## reaction Mo((CH3)3CN)2Cl2* → Mo(CH3C(CH2)(CH3)N)((CH3)3CN)Cl2* + H* on Mo(110) precovered with 3.4 C2H5 per nm², slab area 1.75 × 10⁻¹⁴ cm² per cell
harmonic transition-state theory on r2SCAN+rVV10//rev-vdW-DF2 results
remark: the same calculation in rev-vdW-DF2 missed its lab check on clean surfaces' barriers; may be too fast, as any rise to the separated fragments isn't counted
log10 of the reactive sticking probability at 300 °C, assuming no blocking by the layer: 0.0

## N interstitial near the SiO₂/Si₃N₄ interface, distance to interface 1 = 5.9 Å, in a-Si₃N₄, CN(Si) = 3 at q = +1, CN(Si) = 3 at q = -1
r²SCAN results
remark: one site in one model; the glass itself may hold the carrier; the defect moves or rebonds away from this site; the same calculation in HSE06 missed its lab check
E(+1/0) − EV, with EV of amorphous Si₃N₄: 0.02 eV

## gas-phase dissociative electron attachment e⁻ + YCp2(SH) → YCp2⁻ + SH
B2GP-PLYP-D3(BJ)//ωB97X-D3(BJ) results
remark: not checked against measurements
reaction threshold energy from thermochemistry at 0 K: 4.02 eV

## gaseous GaCl2(hmds), name: (bis(trimethylsilyl)amido)dichlorogallium
binary-encounter-Bethe (BEB) theory on Hartree-Fock orbitals with an ωB97M-V threshold results
remark: not checked against measurements
Maxwellian electron-impact ionization rate coefficient at Te = 2 eV: 5.1e-16 m³/s
Maxwellian electron-impact ionization rate coefficient at Te = 3 eV: 4.9e-15 m³/s
Maxwellian electron-impact ionization rate coefficient at Te = 5 eV: 3.7e-14 m³/s
Maxwellian electron-impact ionization rate coefficient at Te = 10 eV: 2.1e-13 m³/s

## monolayer PtSe2 on a polar monolayer of α-In2Se3-type Al2Se3, 1×1 on 1×1 cells, the polar layer strained to fit, the polar layer's dipole away from PtSe2, which lies on its sixfold side
HSE06-D3(BJ) on r2SCAN+rVV10 geometries results
remark: not checked against measurements
electrostatic potential difference (top vacuum minus bottom vacuum): -2.147 V

## wurtzite GaN in P63mc, B on Ga's site next to Cd on Ga's site, in its lowest form at each charge
HSE06 results
remark: not checked against measurements
P_min (q = -1, EF at VBM), lowest principal value of the elastic dipole tensor Pij (P > 0 for expansion): -8.6 eV
elastic dipole P_mid (intermediate eigenvalue, positive for outward expansion of the crystal), charge -1, EF = VBM: -5.4 eV
largest principal value of the elastic dipole tensor in charge state -1 with the Fermi level at the VBM (positive for lattice expansion): -5.0 eV

## gaseous MoO2(OEt), name: ethoxodioxomolybdenum
binary-encounter-Bethe (BEB) theory on G0W0 levels//ωB97X-D3(BJ) results
remark: not checked against measurements
total electron ionization cross section at 70 eV: 14.9 Å²
total electron ionization cross section at 100 eV: 14.9 Å²
total electron ionization cross section at 200 eV: 12.5 Å²
total electron ionization cross section at 500 eV: 7.62 Å²
total electron ionization cross section at 1000 eV: 4.70 Å²

## β-Ga₂O₃ (010), clean surface, reaction Ga* + Hdmae(g) → Ga(dmae)* + H* (on O) (dmae = 2-dimethylaminoethoxide) at a top Ga atom (originally bonded to 3 O), periodic surface cell, 1.37 nm² in area
ωB97M-V//r2SCAN+rVV10 results
remark: not checked against measurements; the surface is metastable, as it has a lower form
ΔE_uptake of the ligand: -4.33 eV

## homogeneous gas-phase protolytic reaction between NbHCl₄ and H₂ producing NbH₂Cl₃ and HCl
ωB97X-D3(BJ) results
Nb-H bond length in the first product (bond formed by the reaction): 1.72 Å
first-product Mayer bond order for the newly created Nb–H bond: 0.94
Hirshfeld stockholder charge on the first product's niobium atom: 0.67 e
H–Cl internuclear separation for the new bond in the second-listed product: 1.28 Å
Mayer bond order (MBO) of the newly formed H–Cl bond in the second product: 0.99

## gas-phase dissociation Zr(NMe2)3(O2CH) → Zr(NMe2)3 + O2CH
ωB97M-V//ωB97X-D3(BJ) results
remark: not checked against measurements
bond dissociation energy at 0 K: 5.78 eV

## gaseous Si(SiH3)3, name: tris(silyl)silicon
binary-encounter-Bethe (BEB) theory on G0W0 levels//ωB97X-D3(BJ) results
remark: this method missed its lab check
peak total electron-impact ionisation cross-section: 18.4 Å²

## hydroxylated α-cristobalite SiO₂(101) (single silanols, 4.9 OH/nm²), band of the Hf-O stretch of OH bonded to Hf (the 3rd highest in wavenumber of 3 such; 2 modes per cell) at the reacting site after the step O-HfCl(OH)2* + H2O → O-Hf(OH)3* + HCl (earlier: HfCl4 binds at O-H and loses Cl as HCl, then H2O replaces the grafted group's Cl with OH, releasing HCl (twice)), computational cell 1.6 nm² in area
rev-vdW-DF2 results
remark: not checked against measurements; the product may have lower forms; less sure, as it couples to atoms that were held
integrated IR absorption intensity per cell, polarised along the surface normal: 8.2 km/mol

## m-ZrO₂, Zr-site Y neighboring an O vacancy (Y_Zr–V_O), global-minimum configuration found for each charge state
DD-r2SCAN results
remark: the supercell may bias an open shell's anisotropy; not checked against measurements
lowest principal elastic dipole moment at charge 0 (positive sign: defect expands the lattice): 3.9 eV
P2 (q = 0), elastic dipole tensor eigenvalue with P1 ≤ P2 ≤ P3 (positive for expansion): 4.2 eV
largest eigenvalue of the defect force-dipole tensor at charge 0 (positive when the defect expands the lattice): 8.0 eV

## interstitial N at the coincidence interface of B20 CoSi(001) with two sheets of graphene, 1 solute atom/0.77 nm², supercell matching 4:15 surface cells, rotation θ = 15°, ε(graphene) = 0.8%, -3%
RPBE+D4 results
remark: not checked against measurements; an idealized interface, with no sites tried inside the graphene; the interface was relaxed in a higher electronic state
E_seg,min (bulk interstitial reference in CoSi, negative = bound): -2.93 eV

## α-Al2O3, Bi replacing Al, overall spin moment 0 μB when the defect charge is +2, 1 μB when it is +1
HSE06 results
generalised configuration coordinate offset ΔQ between the +2 and +1 charge states: 2.59 amu^½ Å
maximum displacement of any atom between the q = +2 and q = +1 geometries: 0.15 Å

## amorphous indium-zinc oxide (1:1 In:Zn), Zn atom (bonded to 4 O at 1.95 to 2.09 Å), pristine, quenched model 6
HSE06 on r2SCAN geometries results
remark: such values missed their lab check; a learned potential made the glass; the sign means little, as η is near 1
C_Q(⁶⁷Zn): 22.4 MHz

## MgAl₂O₄ spinel, Mg-site Pd (Pd_Mg), under the most favourable growth conditions for the dopant, Δμ_Pd = -0.09 eV and Δμ_Mg = -5.14 eV relative to the elemental phases
r2SCAN with HSE06 band edges results
remark: not checked against measurements
ΔEf(q = +2) with the Fermi energy at the VBM: -0.93 eV
ΔEf(q = +1) with the Fermi energy at the VBM: -0.25 eV
ΔEf(q = 0) with the Fermi energy at the VBM: 2.40 eV
ΔEf(q = -1) with the Fermi energy at the VBM: 6.78 eV
ΔEf(q = -2) with the Fermi energy at the VBM: 12.82 eV
formation energy with the Fermi level at midgap: 2.40 eV

## dangling bond on a Ga atom bonded to three N, with Cl added, near the interface of Si₃N₄ on the polar orientations of Al₀.₂₅Ga₀.₇₅N, in Al₀.₂₅Ga₀.₇₅N, 0.6 Å from the metal-polar Al₀.₂₅Ga₀.₇₅N(0001)/Si₃N₄ interface (no. 1)
HISS results
remark: one site in one model; the defect moves or rebonds away from this site; the site was built around H, so may be tight; a lower structure may be missing; the passivant also bonds to other atoms; not checked against measurements
energy cost of removing the bound Cl as a free atom with EF at the conduction band edge of Al₀.₂₅Ga₀.₇₅N: 1.93 eV

## a free-standing (001) film of 6 cation layers cut from monoclinic (P21/c) HfO2, 2×1 cell, bare, doped with 1 Ta for Hf and 1 N for O per 53 Å² cell, dopants in the second cation layer
PBEsol on r2SCAN+rVV10 geometries results
remark: the same calculation in r2SCAN+rVV10 missed its lab check
segregation energy relative to the film centre, negative if favourable: -0.105 eV per Ta

## AlCl3 adsorbed on Al-terminated Ni2Al3(10-11)
optB88-vdW//rev-vdW-DF2 results
remark: the same calculation in rev-vdW-DF2 missed its lab check on binding energies
ΔG_ads (harmonic approximation, 200 °C, 10 Pa): -1.40 eV
ΔG_ads (harmonic approximation, 300 °C, 10 Pa): -1.15 eV
ΔG_ads (harmonic approximation, 400 °C, 10 Pa): -0.91 eV

## a (111) superlattice of rock-salt MgO and ZnO, 3 and 1 cation planes in turn, stress-free, space group R-3m, pseudocubic axes a ≤ b ≤ c, single domain at 0 K and fixed strain
PBEsol results
remark: not checked against measurements; r2SCAN+rVV10 misses the rise in permittivity seen in real (Be,Mg)O films
smallest principal value of the zero-frequency dielectric tensor: 12.0
second-largest principal static dielectric constant: 13.6
largest principal static dielectric constant: 13.6

## aqueous conversion of [CrO2(C2O4)(H2O)] (distorted trigonal bipyramidal, singlet, ligand bound by 2 carboxyl O) to [CrO2(C2HO4)(OH)(H2O)] (octahedral, singlet, ligand bound by 2 carboxyl O, protonated at carboxyl O), balanced by liquid water; ligand, in any protonation state: oxalate
LC-ωPBE-D3(BJ)/SMD//B3LYP-D4 with no outer waters results
remark: not checked against measurements
standard Gibbs energy change at 25 °C: 24.3 kJ/mol

## IrSi in Pnma, Cr migration by the interstitial mechanism, axes b < a < c
PBEsol on r2SCAN geometries results
remark: not checked against measurements
diffusion barrier along [010]: 1.95 eV
migration barrier within the (100) plane: 1.98 eV
3D migration barrier: 2.15 eV
solution energy at the highest saddle point, relative to bulk Cr: 4.02 eV

## Ni2Si in Pnma, dissolved K, rich limits set by the pure elements or spontaneous vacancies, ignoring other compounds
r²SCAN results
remark: this method missed its lab check; this route is in doubt
Q (V_Ni mechanism, equilibrium, Ni-rich, from the most stable site): 4.05 eV
Si-rich equilibrium activation enthalpy of diffusion via V_Ni, with its most stable site as the zero of energy: 1.38 eV